DFT results

Calculations on the elementary step Ti(NH)F₄* → Ti(NH)F₃* + F* at the N/Ti-terminated (100) surface of TiN with r2SCAN+rVV10//rev-vdW-DF2 (remark: this method puts whole depositions too far uphill) yield a surface reaction energy ΔE, each adsorbate in its own cell of 0.00 eV.
With r2SCAN+rVV10//rev-vdW-DF2, we obtain for CCC(C)O* dissociation into CCO* and C2* on Ru(101̄1) (remark: not checked against measurements) a surface reaction energy ΔE, each adsorbate in its own cell of -0.61 eV.
Calculations on AlF* + H* → Al* + HF* on the Mo(111) surface with rev-vdW-DF2 (remark: this method puts whole depositions too far uphill) yield a surface reaction energy ΔE, each adsorbate in its own cell of 1.69 eV.
With RPBE//rev-vdW-DF2, we obtain for the dissociation of adsorbed BO into adsorbed B and O on Rh(211) (remark: not checked against measurements) a surface reaction energy ΔE, each adsorbate in its own cell of 0.79 eV.
With r2SCAN+rVV10, we obtain for the reaction O-[C5H13O2Si]* + HfCp(NMe2)3 → O-Hf(C5H5)(NMe2)2* + [C5H13O2Si]NMe2 (HfCp(NMe2)3 = (cyclopentadienyl)tris(dimethylamido)hafnium) at a full inhibitor layer of trimethoxy(propyl)silane (bound by Si(nPr)(OMe)3 + H* → SiC5H13O2* + CH4O; 2.8 per nm²), less one molecule per cell, on amorphous SiO2 with 4.1 OH per nm² (1.45 nm² cell) (remark: not checked against measurements; one patch of a glass that a learned potential made; the slab has a lower form) an energy change of reaction from isolated reactants to adsorbed products of 0.70 eV.
Calculations on the reaction [C5HF6O2]* + Mo(CO)6 → [C5HF6O2]Mo(CO)5* + CO at a full inhibitor layer of hexafluoroacetylacetone (enol) (bound by Hhfac + OH* → C5HO2F6* + H2O; 2.7 per nm²) on amorphous Al2O3 with 7.2 OH per nm² (1.11 nm² cell) with rev-vdW-DF2//r2SCAN+rVV10 (remark: not checked against measurements; one patch of a glass that a learned potential made; the slab has a lower form) yield an energy change of reaction from isolated reactants to adsorbed products of 0.93 eV and a ΔE, separated reactants → separated products of 1.07 eV.
With rev-vdW-DF2, we obtain for the reaction PF* → F* + P* on Ru/Si-terminated CsCl-type RuSi(110) (remark: not checked against measurements) a surface reaction energy ΔE, each adsorbate in its own cell of -0.48 eV.
With HSE06-D3(BJ)//r2SCAN+rVV10, we obtain for the reaction F* + H* → HF(g) (recombinative desorption) at two neighbouring atoms of a step's edge (Si-F and Si-H) on otherwise H-covered 4H-SiC(000-1) with bilayer steps (2.62 nm² cell) (remark: not checked against measurements; a structure isn't fully relaxed; its electronic state is in doubt) a reaction energy to the separated products of 4.62 eV.